Calculations on Sb$_{8}$O$_{9}$ (space group C2, monoclinic) (non-spin-polarized) with r²SCAN+rVV10 yield a density ρ of 5.59 g/cm3 and a cohesive energy per atom of 3.93 eV per atom. With the study of a defect (r²SCAN, against HSE06's band edges), we obtain for Te on I's site in Li2CuI3 (space group Cmc21) a ΔE$_{f}$ of the defect at midgap under optimal growth conditions for its formation of 0.69 eV. Calculations on rhodium palladium silicide (RhPdSi) (space group F-43m, cubic) with r2SCAN meta-GGA yield a volume per atom of 15 Å³ per atom. Calculations on the (10-17) face of Pd$_{2}$GaSn$_{3}$ intermetallic (space group R-3m, rhombohedral) with r2SCAN meta-GGA yield a specific surface energy of 0.7 J/m².